At the PBE0-D3(BJ) on r2SCAN+rVV10 geometries level, the reaction B-O + CH3OH → B-OCH3 + H-O of one molecule with one B-O bond in Si28B6P4O75 model of BPSG with three B and two P for every 14 Si (at one 1.36 Å bond picked as typical, with the attacked B bonded to 3 O, and the leaving O to 1 B and 1 Si at an angle of 139° to the bond) (remark: the glass is a bond-switching model) shows a calculated gap of the cell at Γ (before the molecule comes) of 7.63 eV, a calculated gap of the cell at Γ (with the molecule beside it, before it reacts) of 7.78 eV, a calculated gap of the cell at Γ (at the transition state) of 7.32 eV and a calculated gap of the cell at Γ (in the product) of 7.68 eV. According to rev-vdW-DF2, the step H2* + Cl* → HCl* + H* on Al/Co-terminated CoAl(110) at a pre-existing Cl coverage of 7.7 per nm² (0.91 nm² cell) (remark: this method missed its lab check on clean surfaces' barriers; DFT didn't follow the whole path; the clean surface's value is doubtful; it binds differently on the clean surface) has an energy of the transition state less that on the clean surface, both relative to the gas of 0.15 eV. According to optB88-vdW//rev-vdW-DF2, N2O* dissociation to NO* + N* on N(CH3)2/Mo(110) with 4.5 N(CH3)2 species/nm² (1.12 nm² cell) (remark: the same calculation in rev-vdW-DF2 missed its lab check on clean surfaces' barriers; an adsorbed state may be short-lived; it may split as it lands; the layer rearranges into a higher form than its reference, and a lower one may exist; no saddle, as the path falls straight to the products) has an energy of the proposed path's top above the adsorbed reactant of 0.14 eV. According to r2SCAN+rVV10 with HSE06 band edges, a palladium interstitial in zinc blende cadmium(II) telluride (remark: a lower state may be missing; spin-orbit coupling matters here, and is left out; less sure for a partly filled d or f shell) has a transition level above valence band (+1/0) of 0.34 eV and a transition level below conduction band (+1/0) of 1.24 eV. According to harmonic transition-state theory on rev-vdW-DF2, CH3CH(CH3)OH* dissociation to CH3CH(CH3)O* + H* on PF3/Ru(0001) with 2.9 PF3 species/nm² (1.02 nm² cell) (remark: this method missed its lab check on clean surfaces' barriers; may be too fast, as any rise to the separated fragments isn't counted) has a log10 of the forward rate constant in s⁻¹ (200 °C) of 6.6, a log10 of the forward rate constant in s⁻¹ (300 °C) of 7.7 and a log10 of the forward rate constant in s⁻¹ (400 °C) of 8.4. According to harmonic transition-state theory on r2SCAN+rVV10//rev-vdW-DF2, adsorbed CH2C(CH)N → adsorbed CH2CCH + adsorbed N on θ-CuAl2(101) with Al/Cu termination (remark: the same calculation in rev-vdW-DF2 missed its lab check on barriers; the surface itself rearranges) has a log10 of the forward rate constant in s⁻¹ (200 °C) of 3.6, a log10 of the forward rate constant in s⁻¹ (300 °C) of 5.5, a log10 of the forward rate constant in s⁻¹ (400 °C) of 6.8 and a log10 of the backward rate constant in s⁻¹ (300 °C, per site at unit coverages) of 4.7. At the ωB97X-D3(BJ) level, the gas-phase reaction Hf(CH3)2Cp2 + Si(NH2)4 → Hf(CH3)2(NH2)Cp + Si(NH2)3(cyclo[CHCHCHCHCH]) (second reactant: a molecular model of an amino group; surface modeled: silicon nitride) shows a Hf-C distance (reacting bond in the first reactant) of 2.50 Å, a Hf-C Mayer bond order (reacting bond in the first reactant) of 1.67, a Hirshfeld charge on the Hf in the first reactant of 0.53 e, a Si-N distance (reacting bond in the second reactant) of 1.72 Å, a Si-N Mayer bond order (reacting bond in the second reactant) of 1.18 and a Hirshfeld charge on the Si in the second reactant of 0.46 e. At the RPBE//rev-vdW-DF2 level, H2O2* dissociation to OOH* and H* on the Ir(111) surface with 1.9 preadsorbed EtCp ligands per nm² (1.61 nm² cell) (remark: not checked against measurements; an adsorbed state may be short-lived) shows a reaction energy (each species adsorbed separately) of -0.53 eV. According to r2SCAN ΔSCF on r2SCAN+rVV10 geometries, a C atom (bonded to 3 H and O) of intact adsorbed SiMe3(OMe) on OH-terminated m-ZrO2(-111) (4.5 bridging OH nm⁻²) (coverage 0.75 per nm²) (remark: not checked against measurements; a bond of the surface opens) has a core-level C 1s binding-energy shift (relative to C bonded to 3 H and O in gaseous SiMe3(OMe)) of -0.97 eV, an initial-state part of the C 1s shift (relative to C bonded to 3 H and O in gaseous SiMe3(OMe)) of 0.32 eV and a final-state (screening) part of the C 1s shift (relative to C bonded to 3 H and O in gaseous SiMe3(OMe)) of -1.29 eV. According to r2SCAN on r2SCAN+rVV10 geometries, a C atom (in C2H5S; bonded to 3 H and C) of reacted EtSH (split into C3H8S (with CH3 from the slab, with no bond to the surface) and H (on O)) on α-cristobalite SiO2(101) with a surface OCH3 density of 4.9 nm⁻² (coverage 0.61 per nm²) (remark: other products may be lower) has a Bader charge of C (ground state) of 0.04 e, a Bader charge of C (with the core hole, counting its charge) of -1.10 e and an adsorbate's gain of Bader electrons with the core hole (which overstates the charge transfer) of 0.12. At the optB88-vdW//rev-vdW-DF2 level, the reaction AlCpCl2* → AlCl2* + (Cp)* on Al-terminated NiAl(100) (remark: the same calculation in rev-vdW-DF2 missed its lab check; an adsorbate's ring lies on the surface, and has nearly left its metal) shows an activation barrier from the adsorbed reactant of 0.16 eV. At the r2SCAN on HSE06 geometries level, the sulfur–scandium complex (S_N–Sc_Al) in 2H-aluminium nitride (charge 0, spin 1/2, about Cs symmetry, nucleus: Al with 3 N at 1.85 to 1.87 Å and 1 S at 2.19 Å, 3.8 Å from the atom with the most spin) (remark: the isotropic part lacks core polarization) shows an isotropic ²⁷Al hyperfine coupling a of 62.4 MHz and an axial ²⁷Al hyperfine coupling b (A∥ = a + 2b) of 3.65 MHz. According to rev-vdW-DF2, the reaction cyclo[CCCH2CHCHCHCHCH]* + O* → cyclo[CCCH2CHCCHCHCH]* + OH* on Rh(100) (remark: this method missed its lab check) has an activation barrier from the separately adsorbed reactants of 1.36 eV. According to optB86b-vdW on r2SCAN geometries, Rh migration by the vacancy mechanism in IrO2 (P42/mnm) (on Ir's site, paired with a vacancy of Ir, rich limits set by the pure elements or spontaneous vacancies, ignoring other compounds) (remark: the same calculation in r2SCAN missed its lab check; diffusion in real samples may be far faster) has an activation energy of diffusion with equilibrium vacancies (Ir-rich) of 7.44 eV and an activation energy of diffusion with equilibrium vacancies (O-rich) of 4.60 eV. According to binary-encounter-Bethe (BEB) theory on G0W0 levels//ωB97X-D3(BJ), gaseous CFClBrI (name: bromochlorofluoroiodomethane) (remark: not checked against measurements) has a total electron-impact ionization cross section at 100 eV of 14.5 Å², a total electron-impact ionization cross section at 200 eV of 11.2 Å², a total electron-impact ionization cross section at 500 eV of 6.49 Å² and a total electron-impact ionization cross section at 1000 eV of 3.91 Å². According to r2SCAN + T-matrix and Boltzmann transport, a chlorine interstitial in zinc blende gallium monoarsenide (F-43m) (charge +1, no free-carrier scattering, 1e20 defects/cm³) (remark: this method missed its lab check on dopants that give free carriers; the defect's scattering is probably a little low; rough, as an atom is too loosely held to be harmonic) has a reduction of the lattice thermal conductivity at 300 K of 47 % and an added thermal resistivity at 300 K of 21 m K/kW. At the r2SCAN molecular dynamics level, one impact of a neutral 50 eV Ar atom on fluorinated monoclinic HfO2(-111), with 18.3 F per nm² (incident at 75° from the normal, on a line that passes 1.62 Å from F 0.6 Å above the top and 1.93 Å from F 1.8 Å above the top, slab at 0 K, depths below the host's highest atom, negative above it) (remark: one trajectory, not a mean) shows a kinetic energy of the slab (at 154.1 fs) of 6.01 eV and a kinetic energy of the slab (at 237.7 fs) of 4.80 eV. At the PBEsol on rescaled r2SCAN geometries level, a single H atom inserted into amorphous Cu60Zr40 (mean over cells, without zero-point energy) (remark: the same calculation in r2SCAN missed its lab check on diffusion barriers; for H in metallic glasses such barriers are mostly above the measured ones; a learned potential made the glass) shows an activation energy of permeation (per atom, from H2 gas) of -0.22 eV and an activation energy of diffusion of 0.75 eV. At the HISS level, germanium-site cobalt in argutite (germanium(IV) oxide) (net spin 0 μB at charge -1 and 1 μB at charge -2, in a metastable form at charge -2) (remark: a lower electronic state was found; such values missed their lab check) shows an emission width at 0 K (hole capture at charge -2) of 0.70 eV. According to HSE06 hybrid DFT, Al on Si's site next to P on Si's site in Si2N2O (Cmc21) (charge -1, spin 1/2, about C1 symmetry, nucleus: N with 2 Si at 1.69 to 1.70 Å and 1 P at 1.89 Å, 1.89 Å from the atom with the most spin) (remark: this charge is never the stable one) has a principal ¹⁴N hyperfine value (smallest in size) of 84.8 MHz, a principal ¹⁴N hyperfine value (middle in size) of 85.3 MHz, a principal ¹⁴N hyperfine value (largest in size) of 116 MHz and a core-polarization part of the isotropic ¹⁴N hyperfine coupling of -8.73 MHz. At the ωB97X-D3(BJ) level, gaseous Zr(OH)2Cl2 shows a dipole moment of 3.94 D. According to r2SCAN ΔSCF on r2SCAN+rVV10 geometries, a Hf atom (bonded to 4 N, and to P of the surface) of intact adsorbed Hf(NMe2)4 on bare InP(110) (coverage 0.68 per nm²) (remark: its lab check passed, but had no case like this; its calibration, in a metal, may not carry over; less sure for a transition metal in a compound) has a core-level Hf 4f7/2 binding energy (from the vacuum level of the adsorbate-free surface, calibrated to one measured line) of 20.78 eV. At the HSE06 on r2SCAN geometries level, a Ga atom (bonded to 4 O; 3.91 Å from the defect) (the lower in coupling of 2 such) at an O vacancy (charge +2; the missing O was bonded to 3 Ga; nearest metals Ga at 1.9 Å, Ga at 1.9 Å, Ga at 2.0 Å, Ga at 3.5 Å and Ga at 3.6 Å) in amorphous In-Ga oxide (In:Ga = 1:5) (remark: such values missed their lab check; a learned potential made the glass) shows a quadrupole coupling C_Q of ⁷¹Ga of -16.6 MHz. According to r2SCAN meta-GGA, H (interstitial) at the TiSi2(001)∥TiN(111) coincidence interface (Strukturbericht C54 TiSi2, N-terminated TiN) (one solute atom per 1.38 nm², matched at 7:19 surface cells, rotated by 4.2°, TiN strained by -3.1% and -3.6%, with a the shortest axis and c the longest) (remark: not checked against measurements; an idealized interface, with no sites tried inside the TiN) has a segregation energy from an interstitial site in bulk TiSi2 (negative if bound) (most stable site) of -0.42 eV.